At the r²SCAN level, an interstitial O defect in a metal/orthorhombic Hf<sub>0.5</sub>Zr<sub>0.5</sub>O<sub>2</sub>/metal sandwich with W(001) as both electrodes (electrode side of interface 1, 2.9 Å from the interface, 7.5×10¹³ /cm²) (remark: one site in one model; not checked against measurements) shows a formation energy at the Fermi energy of the electrode, using the O<sub>2</sub> molecule as the chemical potential reference of -0.39 eV.
At the r²SCAN level, Au diffusing by the vacancy mechanism in molybdenum disilicide (I4/mmm, tetragonal) (on the Mo sublattice, in a pair with one Mo vacancy) (remark: this method missed its lab check; may not be converged with the cell's size; an upper bound) shows an activation energy for diffusion with a frozen-in vacancy concentration of 5.79 eV.
According to optB88-vdW//rev-vdW-DF2, the reaction SiC* → C* + Si* on Ni-terminated δ-Ni2Si(100) (axes b < a < c) (remark: not checked against measurements; the surface itself rearranges) has a ΔE<sub>rxn</sub> (species adsorbed separately) of -0.01 eV.
At the rev-vdW-DF2 level, solid Co(C15H21Si) (C15H21Si has SMILES CC1=C(C)C(C[Si](C)(C)c2ccc[cH-]2)=C1C) (molecular crystal, space group P-1, 4 formula units per primitive cell) shows a mass per unit volume of 1.343 g/cm³.